Computed values

r²SCAN predicts that tetragonal AgBS$_2$ (I$\bar{4}$2d, tetragonal) has a sensing figure of a clamped film of 5.1 GV/m.
derived from a symmetry test for piezoelectricity predicts that LiCaCuSiS4 (P21/c) has a sensing figure of a clamped film of 0.0 GV/m.